First-principles data

| formula | space group | system | functional | remark | result | experiment |
|---|---|---|---|---|---|---|
| CuFeMn2O6 | R3, No. 146 | neutral oxygen vacancy (3-fold site), 40-atom host supercell | DFT (r2SCAN) | - | total spin magnetic moment of the cell 6 Bohr magnetons; highest spin moment of any atom 3.664 Bohr magnetons | - |
| Hf2TiS6 | C2/m | - | r2SCAN+D3(BJ) | - | harmonic mean of the directional hole effective masses 0.704 m_e | - |
| pentlandite nonacobalt octasulfide | - | manganese substitutional on cobalt (6-fold site), site fraction 1/18 | DFT (PBEsol) | - | density of states N(E) averaged over approximately EF ± 0.4 eV 0.532 states/eV per atom | - |
| MgZnO2 | R-3m, No. 166 | (11-20)-oriented surface, slab thickness = 4.5 Å | DFT (PBE) | - | electron affinity χ 3.7 eV | - |
| B1 rubidium fluoride | - | neutral rubidium vacancy, Rb-rich limit, 32-atom supercell | DFT (PBEsol) | - | formation enthalpy 5.7 eV | - |
| InGa2Al3P2N4 | Cm | - | SCAN | - | average volume per atom 14 A^3/atom | - |
| TiPt3SSe7 | Pm | neutral Ti-on-Se antisite (site 7 of 7), 24-atom cell | PBE+D3(BJ) | - | mean radial shift ⟨Δr⟩ of the defect's first neighbours (negative if inward) 0.207 Å; displacement d_max of the most displaced host atom 0.743 Å | - |
| yttrium orthoaluminate | R-3c, No. 167 | (11-20)-oriented surface, slab thickness = 5.3 Å | DFT (PBE) | - | electron affinity χ 2.3 eV | - |
| fcc tin | - | (111)-oriented surface, slab thickness = 8.4 Å | DFT (PBEsol) | - | surface energy γ 0.4 J/m2 | Sn (I41/amd): mean surface energy = 0.68 J/m² (solid at melting point) |
| MnFeTe2 | P-3m1, No. 164 | (10-10)-oriented surface, slab thickness = 3.6 Å | SevenNet-l3i5 (machine-learned potential) | - | surface energy γ 0.4 J/m2 | - |
| zirconium(IV) nitride | I-43d, No. 220 | neutral lithium in an interstitial position, Zr-rich limit, 28-atom supercell | PET-OMat-S (machine-learned potential) | - | formation enthalpy 0.5 eV | - |
| Al2Cu | - | thin film exposing the (100) face, t ≈ 9 Å, outermost Al atoms replaced with Ir | DFT (PBEsol) | - | density of states N(E) averaged over approximately EF ± 0.2 eV 0.471 states/eV per atom | - |
| Sn2S3Se | P3m1 | - | DFT (LDA) | - | calculated E_gap (HOMO-LUMO) 0.171 eV | - |
| CoFe | P21/m, No. 11 | - | DFT (r2SCAN) | - | density of states N(E) averaged over approximately EF ± 0.4 eV 0.550 states/eV per atom; near-EF spin polarization -53.14 %; highest spin moment of any atom 2.889 Bohr magnetons | CoFe (ordered CsCl type, Pm-3m): ordered moment = 3.05 μB (for Fe, approximate) |
| Ga3AlAs4 | Pmm2, No. 25 | germanium substitutional on aluminum, site fraction 1/4 | PET-OMat-S (machine-learned potential) | - | substitution energy 1.2 eV | - |
| layered perovskite LiLaTiO4 | - | (100)-oriented surface, slab thickness = 9.4 Å | HSE06+D3(BJ)-ATM | - | ionization potential (IP) 5.8 eV | - |
| SnSi2Ge3 | I-4m2, No. 119 | - | SevenNet-0 (machine-learned potential) | - | average volume per atom 24 A^3/atom | - |
| niobium diselenide | P63/mmc, No. 194 | ultrathin sheet, 1-layer slab | rVV10 | - | density of states N(E) averaged over approximately EF ± 0.2 eV 0.909 states/eV per atom | - |
| indium nitride | - | (10-10)-oriented surface, slab thickness = 12.4 Å | WC | - | ionization potential (IP) 5.2 eV | - |
| Ga2SeS | P3m1, No. 156 | ultrathin sheet, 3-layer | PBE+D3(BJ) | - | energy of cleavage 0.3 J/m2 | - |
| ZrTa3C4 | Pm-3m | - | r2SCAN+D3(BJ)-ATM | doubtful | density of states N(E) averaged over approximately EF ± 0.4 eV 0.312 states/eV per atom | - |
| PbGeO2 | Pc, No. 7 | ultrathin sheet, 1-layer slab | HSE06@PBE | - | electron affinity χ 2.1 eV | - |
| LiAgTa2O6 | R32, No. 155 | - | HSE06@PBE | - | calculated energy gap 3.9 eV | - |
| ZrSn2S3Se3 | Cm, No. 8 | - | r2SCAN+D3(BJ) | - | ΔHf -0.9 eV per atom | - |
| B3 titanium carbide | - | boron substitutional on carbon, site fraction 1/16 | HSE03 | doubtful | total spin magnetic moment of the cell 0.495 Bohr magnetons; highest spin moment of any atom 0.107 Bohr magnetons | - |
| Nb6AlSb | Pm-3, No. 200 | - | DFT (PBE) | - | unit-cell parameter a 5.252 Å | - |
| fluorite-type PtIn2 | - | aluminum substitutional on indium, site fraction 1/16 | PET-OMat-S (machine-learned potential) | - | substitution energy -0.3 eV | - |
| In3GaAlP5 | R3m, No. 160 | (11-20)-oriented surface, slab thickness = 8.1 Å | DFT (PBEsol) | - | electron affinity χ 4.1 eV | - |
| CaSr3 | Pm-3m, No. 221 | (111)-oriented surface, slab thickness = 13.6 Å | DFT (PBEsol) | - | work function φ 2.7 eV | - |
| GaAlP2 | Pmc21, No. 26 | (010)-oriented surface, slab thickness = 6.7 Å | PW91 | - | electron affinity χ 3.8 eV | - |
| Ca2SrPBi | - | (110) film, about 9 Å thick (on the ordered crystal's own axes), with Sb for the outermost Bi | DFT (PBE) | - | average distance from each atom to its closest neighbor 2.920 Å; height difference Δz between the highest and lowest atoms 6.168 Å; nearest-neighbor distance between a substituted site and the rest of the film 3.390 Å | - |
| SnGeSb2Te5 | Cm, No. 8 | (010)-oriented surface, slab thickness = 6.1 Å | DFT (PBE) | - | ionization potential (IP) 4.4 eV | - |